ZnFe3O2(PO4)2 in P2_1/m by r2SCAN+U => current spin polarization along the optimal direction 0.0 %, max. AM spin splitting 0.00 eV, average altermagnetic spin splitting 0.000 eV, energy by which the lowest altermagnetic ordering is favored over its best non-AM competitor -16.8 meV per magnetic atom
CsSr2Cr2F11 in I4/mmm by r2SCAN+U => current spin polarization along the optimal direction 0.0 %, max. AM spin splitting 0.00 eV, average altermagnetic spin splitting 0.000 eV
LaMn2GeN in Cmcm by r²SCAN => current spin polarization along the optimal direction 0.0 %, max. AM spin splitting 0.00 eV, average altermagnetic spin splitting 0.000 eV, energy by which the lowest altermagnetic ordering is favored over its best non-AM competitor -202.7 meV per magnetic atom
BaFeIO6 in P312 by r²SCAN => current spin polarization along the optimal direction 0.0 %, max. AM spin splitting 0.00 eV, average altermagnetic spin splitting 0.000 eV